Simulation summary

| Formula | Symmetry | Case | Theory | Remark | Bulk modulus B [GPa] | observed |
|---|---|---|---|---|---|---|
| wurtzite InSb | P63mc | started as Cmc21 | r2SCAN+SOC | - | 43 | InSb (F-43m): bulk modulus 46.5 GPa (300 K, from single-crystal elastic constants) |
| LiBiBr4 | C2/m | - | MACE-MPA-0+D3(BJ) (machine-learned potential) | - | 13 | - |
| ordered In0.75Ga0.25Se | P3m1 | - | PET-OMat-S+D3(BJ) (machine-learned potential) | - | 28 | - |
| GaB5P6 | P31m | - | PET-OMat-S (machine-learned potential) | - | 135 | - |
| TlI-type TlCl | Cmcm | - | LDA | - | 29 | TlCl (cubic, Pm-3m): bulk modulus 23.6 GPa (single crystal, 293 K, from single-crystal elastic constants) |
| CsCl-type ScPt | - | - | PBE | - | 138 | - |
| BaTaPO2 | P4/mmm | - | SevenNet-l3i5 (machine-learned potential) | - | 143 | - |
| Pb2ScNbO6 | Amm2 | at the lattice parameters of Pb2InNbO6 | MACE-MPA-0 (machine-learned potential) | - | 68 | - |
| Lu2Sn2O7 | C2/m | - | PBEsol | - | 117 | - |
| ordered SnS0.5Se0.5 | R-3m | - | vdW-DF-cx | - | 54 | - |
| SnPtS4 | P-3m1 | - | PET-OMAD-S+D3(BJ) (machine-learned potential) | doubtful: it relaxed to a cell whose proportions differ from the given one's by over 8% | 61 | - |
| Si7Ge | P-43m | on the lattice of SnSi7 | r2SCAN | - | 71 | - |